Simulation summary

| formula | system | functional | remark | result |
|---|---|---|---|---|
| Si(111), with one H on each top Si atom | etch step (*Si)SiH(OH)2 → *SiH + Si(OH)2(g) (Si(OH)2 leaving), 1.15 nm² cell | transition-state theory on rev-vdW-DF2//r2SCAN+rVV10 | r2SCAN+rVV10 missed its lab check on barriers | log10 k for crossing the barrier at 25 °C (k in s⁻¹) -20.2; log10 k for crossing the barrier at 250 °C (k in s⁻¹) -6.0; log10 k for crossing the barrier at 600 °C (k in s⁻¹) 1.6 |
| α-cristobalite SiO2(101) surface with a single-silanol density of 4.9 nm⁻² | reaction O-Ru(EtCp)* + O3 → O-Ru(EtCpO3)* (oxidant's insertion; following O-H* + Ru(EtCp)(dmpd) → O-Ru(EtCp)* + Hdmpd; the grafted Ru is bonded to one O and one OH of the surface; dmpd = 2,4-dimethylpentadienyl), 1.63 nm² cell | transition-state theory on rev-vdW-DF2//r2SCAN+rVV10 | not checked against measurements; a spin crossing wasn't calculated; its electronic state is in doubt; one determinant describes ozone poorly; the surface has already gained unpaired spins | log10 of the rate coefficient in s⁻¹ for crossing the barrier out of the adsorbed state at 100 °C 2.1; log10 of the rate coefficient in s⁻¹ for crossing the barrier out of the adsorbed state at 200 °C 4.4; log10 of the rate coefficient in s⁻¹ for crossing the barrier out of the adsorbed state at 300 °C 6.0; log10 of the rate coefficient in s⁻¹ for crossing the barrier out of the adsorbed state at 400 °C 7.0 |